First-principles data

formula; space group; case; theory; remark; result
PtS₂/HfSe₂ vdW heterojunction; -; -; r²SCAN+rVV10 with HSE06 band edges; -; ΔE_c (top layer relative to the bottom layer) 0.485 eV
TiCuTlTe₃; P2₁/m; (1 0 0) surface; r2SCAN; -; surface formation energy 0.17 J/m2
Fm-3m NaCl(110) on Pnma CaZrO3(100), fit 3; -; -; r²SCAN+rVV10 with HSE06 band edges; -; "ΔE_v (film relative to the substrate) -1.26 eV; ΔE_c (film relative to the substrate) -0.206 eV"
AuBi on amorphous Al2O3; -; -; r²SCAN with HSE06 band edges; "a learned potential made the glass; doubtful"; Φ_Bp 4.01 eV
C2/c Nb2O5(100) on P63/mmc MoS2(0001); -; -; r²SCAN+rVV10; -; "work of separation W_sep 0.376 J/m2; minimum distance across the interface d_min 3.00 Å; interfacial dipole energy 0.204 eV"
CaF₂ (110)/La₂Zr₂O₇ (110) heterojunction; -; -; r²SCAN+rVV10 with HSE06 band edges; -; "ΔE_v (film relative to the substrate) -2.39 eV; ΔE_c (film relative to the substrate) 1.56 eV"
Au (100) contact to TlF₃ (010); -; -; r²SCAN+rVV10 with HSE06 band edges; this method failed a lab check: a barrier's change between two metals on one substrate; "Φ_Bn -0.578 eV; Φ_Bp 3.82 eV"
BeCrTa; Imma; partner: Zn(0001); r²SCAN+rVV10; -; W_ad on Zn(0001) (r²SCAN+rVV10) 3.77 J/m2